Simulation summary

Task: estimate the DFT (r2SCAN) result for the Al_Si–Cr_i complex in c-silicon (energetically preferred configuration in each charge state).
Answer: minimum principal component of the elastic dipole tensor, charge state +1, Fermi level at the valence band maximum (positive for expansion) 3.8 eV, middle of the three eigenvalues of the elastic dipole P, charge state q = +1, Fermi level pinned at the VBM, P > 0 for expansion 6.7 eV and elastic dipole tensor, max. principal value (q = +1, E_F at VBM, > 0 for expansion) 10.0 eV

Q: What does hybrid DFT (HSE06) give for the S_O–Zr_Si complex in α-quartz silica (energetically preferred configuration in each charge state) (remark: depends on the cell's size; not checked against measurements)?
A: The minimum principal component of the elastic dipole tensor, charge state +2, Fermi level at the valence band maximum (positive for expansion) is -14.2 eV, the middle of the three eigenvalues of the elastic dipole P, charge state q = +2, Fermi level pinned at the VBM, P > 0 for expansion is 2.2 eV and the elastic dipole tensor, max. principal value (q = +2, E_F at VBM, > 0 for expansion) is 18.6 eV.

Task: estimate the hybrid DFT (HSE06) result for C on N's site next to Mg on Al's site in wurtzite AlN (space group P63mc) (in its lowest form at each charge) (remark: the spin is unsure; not checked against measurements).
Answer: lowest principal value of the force dipole tensor at defect charge q = 0 (positive when it dilates the crystal) 7.4 eV, intermediate principal elastic dipole component, charge 0 (sign convention: positive = expansive) 10.6 eV and maximum eigenvalue of the elastic dipole tensor P_ij for q = 0 (positive = expansive) 17.4 eV

Task: estimate the DD-r2SCAN result for the Fe_Ga–V_Ga complex in hexagonal gallium nitride (energetically preferred configuration in each charge state) (remark: the spin is unsure; not checked against measurements).
Answer: lowest principal value of the force dipole tensor at defect charge q = 0 (positive when it dilates the crystal) 4.1 eV, intermediate principal elastic dipole component, charge 0 (sign convention: positive = expansive) 5.0 eV and maximum eigenvalue of the elastic dipole tensor P_ij for q = 0 (positive = expansive) 5.9 eV

Q: What does DD-r2SCAN give for the Ca_Zr–Ta_Zr complex in m-zirconia (energetically preferred configuration in each charge state) (remark: not checked against measurements)?
A: The minimum principal component of the elastic dipole tensor, charge state -1, Fermi level at the valence band maximum (positive for expansion) is 2.0 eV, the middle of the three eigenvalues of the elastic dipole P, charge state q = -1, Fermi level pinned at the VBM, P > 0 for expansion is 3.1 eV and the elastic dipole tensor, max. principal value (q = -1, E_F at VBM, > 0 for expansion) is 8.4 eV.

Task: estimate the DD-r2SCAN result for the S_As–Sn_Ga complex in zinc-blende gallium arsenide (space group F-43m) (energetically preferred configuration in each charge state) (remark: the pair may not be bound).
Answer: minimum principal component of the elastic dipole tensor, charge state +2, Fermi level at the valence band maximum (positive for expansion) 5.4 eV, middle of the three eigenvalues of the elastic dipole P, charge state q = +2, Fermi level pinned at the VBM, P > 0 for expansion 5.7 eV and elastic dipole tensor, max. principal value (q = +2, E_F at VBM, > 0 for expansion) 5.7 eV

Task: estimate the DFT (r2SCAN) result for C on O's site next to Mg on Hf's site in HfZrO4 (space group Pc) (an ordered alloy, in its lowest form at each charge) (remark: not checked against measurements).
Answer: minimum principal component of the elastic dipole tensor, charge state -2, Fermi level at the valence band maximum (positive for expansion) -3.7 eV, middle of the three eigenvalues of the elastic dipole P, charge state q = -2, Fermi level pinned at the VBM, P > 0 for expansion 15.4 eV and elastic dipole tensor, max. principal value (q = -2, E_F at VBM, > 0 for expansion) 19.6 eV

Task: estimate the hybrid DFT (HSE06) result for Mg on Si's site next to vanadium (V, which isn't a vacancy) on Si's site in 4H-SiC (space group P63mc) (in its lowest form at each charge) (remark: not checked against measurements).
Answer: minimum principal component of the elastic dipole tensor, charge state -1, Fermi level at the valence band maximum (positive for expansion) 12.5 eV, middle of the three eigenvalues of the elastic dipole P, charge state q = -1, Fermi level pinned at the VBM, P > 0 for expansion 14.3 eV and elastic dipole tensor, max. principal value (q = -1, E_F at VBM, > 0 for expansion) 14.7 eV

Q: What does hybrid DFT (HSE06) give for the Cl_O–Mg_Al complex in sapphire (alumina) (energetically preferred configuration in each charge state) (remark: not checked against measurements)?
A: The lowest principal value of the force dipole tensor at defect charge q = 0 (positive when it dilates the crystal) is 16.6 eV, the intermediate principal elastic dipole component, charge 0 (sign convention: positive = expansive) is 24.8 eV and the maximum eigenvalue of the elastic dipole tensor P_ij for q = 0 (positive = expansive) is 31.9 eV.

Q: What does DD-r2SCAN give for the Mg_Hf–Ta_Hf complex in hafnium oxide (space group Pca2_1) (energetically preferred configuration in each charge state) (remark: not checked against measurements)?
A: The minimum principal component of the elastic dipole tensor, charge state -1, Fermi level at the valence band maximum (positive for expansion) is -4.8 eV, the middle of the three eigenvalues of the elastic dipole P, charge state q = -1, Fermi level pinned at the VBM, P > 0 for expansion is -2.6 eV and the elastic dipole tensor, max. principal value (q = -1, E_F at VBM, > 0 for expansion) is -0.9 eV.

Task: estimate the DFT (r2SCAN) result for C on Ge's site next to N on Ge's site in diamond-cubic Ge (space group Fd-3m) (in its lowest form at each charge).
Answer: minimum principal component of the elastic dipole tensor, charge state -2, Fermi level at the valence band maximum (positive for expansion) -16.7 eV, middle of the three eigenvalues of the elastic dipole P, charge state q = -2, Fermi level pinned at the VBM, P > 0 for expansion -5.2 eV and elastic dipole tensor, max. principal value (q = -2, E_F at VBM, > 0 for expansion) 4.3 eV